Computed values

Within r²SCAN+rVV10, amorphous In64Sn29Ga7 oxide (remark: a learned potential made the glass) is found to have a volumetric mass density of 6.69 g/cm³.
Within r²SCAN+rVV10, amorphous Te$_{0.43}$Ge$_{0.26}$Se$_{0.24}$Ag$_{0.07}$ (remark: a learned potential made the glass; its conductivities tend to be high) is found to have a Cahill-Pohl lower limit to the thermal conductivity at room temperature of 0.29 W/m·K, a high-temperature minimum thermal conductivity (Cahill model) of 0.30 W/m·K, a longitudinal wave velocity of 2.50 km s⁻¹ and a shear sound velocity of 1.35 km s⁻¹.
amorphous 45.2Al2O3-41.3SiO2-13.5Y2O3 (mol%) was studied in a learned potential, where its density (d) equals 3.162 g/cm³, its atomic number density equals 78.399 atoms/nm³ and its mean cation coordination number equals 4.628.
Co$_{0.73}$B$_{0.22}$Sc$_{0.05}$ glass was studied in DFT (r2SCAN) (remark: a learned potential made the glass), where its vibrational specific heat (harmonic, T = 500 K) equals 0.492 J/g·K and its vibrational specific heat (harmonic, T = 600 K) equals 0.501 J/g·K.
amorphous CaO-Al$_2$O$_3$-BaO-Y$_2$O$_3$-B$_2$O$_3$-MgO (molar ratio 50.4:27.3:9.2:2.2:4.8:6.2) was studied in r²SCAN+rVV10 (remark: a learned potential made the glass), where its Cahill-Pohl lower limit to the thermal conductivity at room temperature equals 1.0 W/m·K, its high-temperature minimum thermal conductivity (Cahill model) equals 1.2 W/m·K, its longitudinal wave velocity equals 5.97 km s⁻¹ and its shear sound velocity equals 3.19 km s⁻¹.
A substitutional Mn impurity at the In site in amorphous O-In (40 at.% In, balance O) was studied in hybrid DFT (HSE06) (remark: this method missed its lab check; a learned potential made the glass), where its σ[ε$_{vert}$(+2→+1) − E$_{VBM}$] over sites equals 0.30 eV, its σ[ε$_{vert}$(0→+1) − E$_{VBM}$] over sites equals 0.14 eV and its σ[ε$_{vert}$(-1→0) − E$_{VBM}$] over sites equals 0.26 eV.
amorphous Se$_{0.69}$Ge$_{0.26}$Si$_{0.05}$ was studied in r²SCAN+rVV10 (remark: a learned potential made the glass), where its mass per unit volume equals 4.004 g/cm³, its Young modulus equals 14.547 GPa, its average coordination number equals 2.623, its mean bond length equals 2.365 Å and its energy of formation from the elements equals -0.213 eV per atom.
Within DFT (r2SCAN), Zr$_{0.52}$Ti$_{0.39}$W$_{0.09}$ glass (remark: a learned potential made the glass) is found to have a mass per unit volume of 6.770 g/cm³, an average coordination number of 12.27, a mean bond length of 3.060 Å and an energy of formation from the elements of 0.152 eV per atom.
Within r²SCAN+rVV10, amorphous La$_{0.53}$Hf$_{0.23}$Zr$_{0.17}$Si$_{0.07}$O$_{1.73}$ (remark: a learned potential made the glass) is found to have an electronic contribution to the dielectric constant of 4.19 and an ε(0) of 22.6.
amorphous Hf70Lu30 oxynitride with 50% N was studied in r²SCAN+rVV10 (remark: a learned potential made the glass), where its electronic contribution to the dielectric constant equals 5.84 and its ε(0) equals 24.1.
amorphous Ge14Ag12Te55Se19 was studied in r²SCAN+rVV10 (remark: a learned potential made the glass), where its mass per unit volume equals 5.795 g/cm³, its Young modulus equals 24.861 GPa, its average coordination number equals 3.063, its mean bond length equals 2.717 Å and its energy of formation from the elements equals 0.021 eV per atom.
amorphous SnInGaO$_x$ (Sn:In:Ga = 63:29:8) was studied in r²SCAN+rVV10 (remark: a learned potential made the glass), where its vibrational specific heat (harmonic, T = 500 K) equals 0.440 J/g·K and its vibrational specific heat (harmonic, T = 600 K) equals 0.455 J/g·K.
Within r²SCAN with HSE06's shift, amorphous Hf61Al23Ti16 oxide (remark: a learned potential made the glass) is found to have a calculated Tauc gap of 4.331 eV and an optical constant n at 633 nm of 2.066.
Within r²SCAN+rVV10, amorphous silicon-nitrogen-hydrogen (41 at.% Si, 30 at.% N and 29 at.% H, mass density 2.366 g cm⁻³) (remark: a learned potential made the glass) is found to have a Young modulus of 127.423 GPa, a mean bond length of 1.866 Å, an energy of formation from the elements of -0.515 eV per atom and a scalar pressure of 1.541 GPa.
amorphous Al60Si25Sc15 oxynitride with 50% N was studied in r²SCAN+rVV10 (remark: a learned potential made the glass), where its vibrational specific heat (harmonic, T = 500 K) equals 0.953 J/g·K and its vibrational specific heat (harmonic, T = 600 K) equals 1.01 J/g·K.
Within r²SCAN+rVV10, amorphous Si$_{0.51}$Al$_{0.27}$Ca$_{0.22}$O$_{1.65}$ (remark: a learned potential made the glass; this method failed its lab check; its conductivities tend to be low) is found to have a 100 K thermal conductivity by the Allen-Feldman (AF) method of 0.474 W/m·K, a 150 K thermal conductivity by the Allen-Feldman (AF) method of 0.662 W/m·K, a 200 K thermal conductivity by the Allen-Feldman (AF) method of 0.791 W/m·K, a 250 K thermal conductivity by the Allen-Feldman (AF) method of 0.882 W/m·K, a 400 K thermal conductivity by the Allen-Feldman (AF) method of 1.04 W/m·K and a 500 K thermal conductivity by the Allen-Feldman (AF) method of 1.09 W/m·K.